| Crystal | Space group | Method | Result |
|---|---|---|---|
| K₄Au₃F₁₃ | P4/m | DFT-r2SCAN | density 4.91 g/cm³; cohesive energy 3.20 eV/atom |
| Au4Br3Cl | Imm2 | r2SCAN+D4 | density 8.04 g/cm³; energy above competing phases 15 meV/atom |
| RaBaHf₂O₆ | Fm3̄m | HSE06, of the electrons alone, at long wavelengths | refractive index 2.041; birefringence 0.000 |
| AgCo2SeCl3 | P2221 | DFT-r2SCAN | volume 25.7 Å³/atom |